Computed values

DFT (PBEsol) gives Mg3Pt2In2 in R-3m a formation energy from the elements of -0.57 eV atom⁻¹. AM05 gives Sr4CaZn in P4/mmm (-3.6% biaxial strain in the (001) plane) a density of states within about 0.2 eV of the Fermi energy of 0.828 states/eV per atom.